crystal	functional	shortest C–Rh bond length between adsorbate and surface [angstrom]	longest C–N bond in the adsorbed species [angstrom]	N–H bond distance in the adsorbate [angstrom]	d(C–C) in the adsorbate [angstrom]	C–H bond distance in the adsorbate [angstrom]
CH3CNHC/Rh(111) adsorption system	rev-vdW-DF2	1.94	1.43	1.03	1.49	1.10